DFT results

Q: What does ωB97M-V//PBE0-D3(BJ) give for the gas-phase reaction Ge(OEt)4 → Ge(OEt)3 + OEt (remark: not checked against measurements)?
A: The enthalpy of bond dissociation at 298 K is 379.2 kJ mol⁻¹, the ΔG (298 K, 1 bar) is 313 kJ mol⁻¹, the ΔG (500 K, 1 bar) is 268 kJ mol⁻¹ and the ΔG (700 K, 1 bar) is 222 kJ mol⁻¹.

Q: What does CCSD(T)//ωB97X-D3(BJ) give for the dissociative (e,2e) reaction of gas-phase GaCl yielding Ga⁺ and atomic Cl (remark: not checked against measurements)?
A: The thermochemical reaction threshold ΔE(0 K) is 10.69 eV.

Q: What does optB88-vdW//rev-vdW-DF2 give for the reaction CHCCCH2CHCO* → CHCH2CCCH* + CO* on Rh(211) (remark: the same calculation in rev-vdW-DF2 missed its lab check)?
A: The activation energy (E_a) relative to the adsorbed reactant state is 0.45 eV.

Task: estimate the ωB97M-V//ωB97X-D3(BJ) result for H⁺ fragment ion production via e⁻ + SiHF₃ → SiF₃ + H⁺ + 2e⁻ in the gas phase (remark: not checked against measurements).
Answer: thermochemical reaction threshold ΔE(0 K) 17.73 eV

Q: What does r2SCAN meta-GGA give for an N vacancy near the interface of pseudomorphic Al0.25Ga0.75N on GaN(0001) (1.6 Å into the GaN from interface 1, the Ga face, (0001), of GaN against Al0.25Ga0.75N, at a site bonded to 4 Ga) (remark: one site in one model; shallow levels aren't counted)?
A: The charge state with the lowest formation energy at every Fermi level in the GaN gap is 1 e.

Q: What does transition-state theory on r²SCAN+rVV10 give for methoxo(methyl)bis(methylcyclopentadienyl)hafnium adsorbed on a-SiO₂ substrate with 4.1 Si-CH₃ sites per square nanometre (at a gas pressure of 10 Pa, in a 1.45 nm² simulation cell) (remark: not checked against measurements; one patch of a glass that a learned potential made; the slab may have a lower form)?
A: The log10(equilibrium coverage) of the molecularly adsorbed species at 250 °C, as a fraction of sites and with reactions neglected is -8.4.

Q: What does DFT-LDA give for a 5-layer stack of WSe2 in AbA CaC AbA BaB AbA stacking (sites lettered from the bottom, anions in capitals) (remark: not checked against measurements)?
A: The lattice constant set equal to that of the freestanding monolayer is 3.252 angstrom, the potential step (top vacuum minus bottom vacuum) is 1.0 mV and the 2D polarization P_z (+z upward, normal to the layers) is 0.009 pC/m.

Task: estimate the r²SCAN-D4//ωB97X-D3(BJ) result for the gas-phase ion-pair formation e⁻ + Ni(MeCp)2 → Ni(MeCp)⁺ + MeCp⁻ + e⁻ (remark: not checked against measurements; a ground state's spin is unsure).
Answer: thermochemical reaction threshold ΔE(0 K) 8.66 eV

Task: estimate the BEEF-vdW on rev-vdW-DF2 geometries result for an ordered monolayer of the alkyne C10H18 (Si-H* + R-C≡CH → Si-CH=CHR*, R = octyl) on Si(111) surface whose outermost atoms are each bonded to one terminal H (grafting density 3.91 molecules/nm², 2 per simulation cell) (remark: not checked against measurements).
Answer: reaction energy per molecule relative to the uncoated surface and gas-phase molecules (negative = favorable) -2.39 eV

Task: estimate the ωB97M-V//ωB97X-D3(BJ) result for the gas-phase dissociation InMe2(OCH2CF3)⁻ → InMe(OCH2CF3) + CH3⁻ (remark: not checked against measurements).
Answer: dissociation energy at 0 K 3.44 eV

Q: What does r²SCAN+rVV10 give for wurtzite AlN with Ge on 12.5% of the cation sites and compensating vacancies on 4.17% of the cation sites (stress-free, one quasi-random Al40Ge6N48 cell, lowest unconstrained path found for polarization reversal in 48 formula units) (remark: not checked against measurements)?
A: The ferroelectric switching barrier is 83.9 meV per formula unit.

Task: estimate the binary-encounter-Bethe (BEB) theory on Hartree-Fock orbitals with an ωB97M-V threshold result for gaseous Ca(OH)2 (name: dihydroxocalcium) (remark: not checked against measurements).
Answer: total ionization cross section at an incident electron energy of 10 eV 0.0370 Å², total ionization cross section at an incident electron energy of 12 eV 0.510 Å², total ionization cross section at an incident electron energy of 15 eV 1.50 Å², total ionization cross section at an incident electron energy of 20 eV 3.08 Å², total ionization cross section at an incident electron energy of 30 eV 5.13 Å² and total ionization cross section at an incident electron energy of 50 eV 6.84 Å²

Task: estimate the r2SCAN meta-GGA result for an O atom (bonded to 1 In and 2 Ga; 2.91 Å from the defect) at an O vacancy (charge 0; the missing O was bonded to 1 In, 1 Ga and 2 Zn; nearest metals Ga at 1.7 Å, Zn at 1.8 Å, Zn at 1.9 Å, In at 2.6 Å and Ga at 3.3 Å) in amorphous indium gallium zinc oxide with an atomic ratio of In:Ga:Zn = 3:1:2 (remark: such values missed their lab check; a learned potential made the glass).
Answer: NQCC C_Q for ¹⁷O 4.86 MHz and EFG asymmetry parameter η 0.71

Task: estimate the r²SCAN+rVV10 on rescaled r²SCAN geometries result for H bound to the Mo vacancy in molybdenum monocarbide (space group P6̄m2) (H at a site neighboring 1 C) (remark: not checked against measurements).
Answer: E_b of interstitial H to the vacancy (no ZPE, E_b > 0 for attraction) 0.94 eV and E_b(H–vacancy) for interstitial H (positive = bound, incl. r²SCAN ZPE) 0.96 eV

Q: What does a collision-limit estimate on r²SCAN-D4//PBE0-D3(BJ) give for the gas-phase reaction MoO2(NH2)2 → MoO2(NH2) + NH2 (remark: not checked against measurements)?
A: The log10 k_∞ (s⁻¹), upper bound, 200 °C is -21.9, the log10 k_∞ (s⁻¹), upper bound, 300 °C is -14.8 and the log10 k_∞ (s⁻¹), upper bound, 400 °C is -9.9.

Q: What does ωB97X-D3(BJ) give for gaseous SiCl3(OMe) (name: trichloro(methoxy)silane)?
A: The Hirshfeld charge of the silicon atom is 0.41 e, the lowest Hirshfeld partial charge on any Cl atom is -0.10 e, the highest net charge on an individual chlorine atom from Hirshfeld population analysis is -0.09 e and the methoxo ligand charge (Hirshfeld) is -0.12 e.

Q: What does r²SCAN+rVV10 give for the etch step *NH + HF(g) → F (on 1 Si) + *NH-H (HF splitting its H-F bond; once the site has reacted with 1 HF) on adsorbate-free β-Si₃N₄(0001) (1.50 nm² surface cell) (remark: the surface is metastable, as it has a lower form)?
A: The highest occupied level of the slab relative to the vacuum level before reaction is -6.19 eV, the vacuum-referenced lowest unoccupied eigenvalue of the slab prior to the step is -3.39 eV and the dipole change Δμ per cell along the outward surface normal (adsorbed-product state minus starting surface) is -0.05 e Å.

Task: estimate the transition-state theory on optB88-vdW//r²SCAN+rVV10 result for the reaction Hf(NMe2)4 → C8H23HfN4* + H* (by C-H scission; Hf(NMe2)4 = tetrakis(dimethylamido)hafnium) at a full inhibitor layer of 1,2,4-triazole (bound by triazole → C2H3N3*; 2.7 per nm²) on bare W(110) (1.48 nm² cell, gas at 10 Pa) (remark: not checked against measurements; with estimated vibrations).
Answer: Arrhenius activation energy E_a with the adsorbed state as initial state, T = 250 °C 0.30 eV, log10[k(250 °C)/s⁻¹] for the adsorbed precursor state reacting 10.2, common logarithm of the rate coefficient for the reverse process (per second) at 250 °C 7.7 and log10 of the reaction probability at 250 °C 0.0

Q: What does ωB97M-V/SMD//B3LYP-D4 with no outer waters give for the aqueous half-reaction [MoO3Cl]⁻ + 2 H2O + H⁺ + e⁻ ⇌ [MoOCl(OH)3(H2O)]⁻ (remark: this method missed its lab check; the method's mean absolute error on like measurements is 0.49 V)?
A: The standard potential E° vs. SHE is 0.05 V.

Q: What does PBEsol on r²SCAN+rVV10 geometries give for an unsupported 6-cation-layer ZrO₂ (110) slab cleaved from the tetragonal P42/nmc phase (O exchanged for NH on both surfaces at 1 per 26 Å² each, indexed to lattice parameters 3.6, 3.6 and 5.2 Å) (remark: not checked against measurements; it may have no barrier to the lower form; only metastable)?
A: The γ_surf (mean of both faces, relative to the crystal and free NH3 and H2O at 0 K) is 2.38 J/m2, the relative energy (references: monoclinic P21/c bulk, free NH₃ and free H₂O, 0 K) is 734.9 meV per cation and the E_sub per O replaced by NH (referenced to the clean slab, NH₃ consumed, H₂O formed, negative if favored) is 0.924 eV.

Q: What does r²SCAN + a Boltzmann size-effect model give for lutetium monosilicide (space group Cmcm) (single-crystalline, (111) top surface, I ∥ [11̄0], specularity parameter p = 0 at all surfaces) (remark: not checked against measurements; its bulk resistivity comes from a calculation that missed its lab check)?
A: The line resistivity at 295 K (5 nm CD, aspect ratio 1) is 122 μΩ·cm, the line resistivity at 295 K (10 nm CD, aspect ratio 1) is 76.9 μΩ·cm and the line resistivity at 295 K (20 nm CD, aspect ratio 1) is 54.3 μΩ·cm.

Q: What does DFT (PBEsol) give for interstitial F in cubic BAs (space group F-43m) (charge -1)?
A: The F self-force constant (same in all directions) is 8.7 eV/Å².

Task: estimate the rev-vdW-DF2 result for the reaction CNH* → CN* + H* on Al/Ir-terminated IrAl(110).
Answer: stretched N-H bond length in the TS geometry (bond breaking) 1.26 angstrom, magnitude of the imaginary vibrational wavenumber at the saddle point, slab kept rigid 1200 1/cm, net Bader charge of the adsorbate at the transition state -0.47 e and zero-point energy contribution to the forward activation barrier -0.15 eV

Q: What does DFT (PBEsol) give for a substitutional vanadium dopant in face-centered cubic iridium (remark: this method missed its lab check)?
A: The change in defect formation energy at -1.5% volumetric strain under hydrostatic deformation is -57 meV, the change in defect formation energy at +1.5% volumetric strain under hydrostatic deformation is 50 meV, the ΔE_f at -2% biaxial strain in the (111) plane is -130 meV, the ΔE_f at +2% biaxial strain in the (111) plane is 84 meV, the formation energy relative to the unstrained crystal at -1% strain under [100] uniaxial stress is -18 meV and the formation energy relative to the unstrained crystal at +1% strain under [100] uniaxial stress is 13 meV.